compound, symmetry, system, functional, remark, result
U₃O₈, P6̄2m, started as Amm2, PBEsol+SOC, "doubtful: differences from other cells or methods may come from unequal k-meshes, smearings or other settings", largest on-site spin moment 0.527 μB; largest orbital moment magnitude on any atom 0.849 μB
Fr2ZnCdAs2, P-6m2, +0.5% biaxial strain in the (0001) plane, HSEsol+SOC, -, strain energy 0.536 meV per atom; ⟨σ∥⟩ (tension positive) 0.527 GPa
Hf₂TiS₅Se, P3m1, -, r²SCAN+D3(BJ), -, median energy of optical transitions 3.271 eV
As₂TeSeBr₂, Pm, Pm order with 62% unlike pairs, AFQMC, -, atomization energy per atom 2.391 eV per atom
Au₂CdZn, P4/mmm, -, GAM, -, electronic density of states near the Fermi level (within about 0.2 eV) 0.254 states/eV per atom; average vF 11.89 10⁵ m/s
Cu2TiSe2Te, Imm2, -3% biaxial strain in the (001) plane, r²SCANh, -, computed minimum direct band gap 1.178 eV
NiZnAs, F4̄3m, -, GGA-PBEsol, -, enthalpy of formation -0.3 eV per atom
LaCuAuSn2, I-4m2, -, r2SCAN meta-GGA, -, cell volume per atom 23 Å^3/atom
MoSi2-type Cr₂Al, -, -, HSEsol, -, electronic density of states near the Fermi level (within about 0.2 eV) 0.457 states/eV per atom; average vF 5.028 10⁵ m/s
NbMnRhAl, F4̄3m, -, MACE-MPA-0 (machine-learned potential), -, lowest optical-branch frequency at the BZ center (negative for an imaginary mode) 176.2 1/cm
InV4NiSe8, F-43m, -, GGA-PBEsol, -, enthalpy of formation -0.6 eV per atom
RhCo2Ir2Al5, P4/mmm, -, HSE06 hybrid DFT, doubtful, elastic stiffness constant C44 133.9 GPa; polycrystalline Poisson's ratio ν (Hill average) 0.229; longitudinal sound speed in the polycrystalline material 6.098 km s⁻¹; isotropic aggregate VS 3.615 km s⁻¹; Debye temperature from elastic constants 510.6 K
GeBi6Te10, R-3m, -2.4% biaxial strain in the (0001) plane, r²SCAN+D3(BJ), -, cell volume per atom 33 Å^3/atom
MnNi₂Al, P4/mmm, -, GGA-PBEsol, -, magnetization M 1.1 μB per atom
Fe₂Si, P3̄m1, +0.5% biaxial strain in the (0001) plane, HSE06 hybrid DFT, -, magnetization M 1.5 μB per atom
MnCo₃Ga₂, P3̄m1, at 3 GPa, OFR2, -, electronic density of states near the Fermi level (within about 0.4 eV) 0.615 states/eV per atom; spin polarization near the Fermi level 34.13 %; largest on-site spin moment 2.950 μB
Co₅In₂Ni, R3m, +1% biaxial strain in the (10-10) plane, r2SCAN meta-GGA, -, cell volume per atom 14 Å^3/atom
Zr₃Ru₂Pt, P4/mmm, +1% biaxial strain in the (001) plane, r2SCAN meta-GGA, -, electronic density of states near the Fermi level (within about 0.2 eV) 0.649 states/eV per atom; ⟨σ∥⟩ (tension positive) 1.837 GPa
HfCr₃C₂N₂, C2/m, -, GGA-PBEsol, -, cell volume per atom 9 Å^3/atom
BNH₂, P4₃2₁2, at 0.5 GPa, HSE06+D3(BJ), -, computed minimum direct band gap 6.679 eV; direction-averaged hole mass mh (harmonic mean) 4.701 m_e
Sr₂Ga₂Se₅, Ima2, -, mBEEF, doubtful: it includes the strain energy of another functional's geometry, enthalpy of formation -1.2 eV per atom
Ti₄C₃Bi, R3̄m, -, optPBE-vdW, doubtful: it includes the strain energy of another functional's geometry, enthalpy of formation -0.8 eV per atom
Nb₄Co₃Ni₃Cu₂, Pm, -, r2SCAN meta-GGA, -, cell volume per atom 13 Å^3/atom
RbNaAg₂Te₂, P3̄m1, -, GGA-PBEsol, -, cell volume per atom 29 Å^3/atom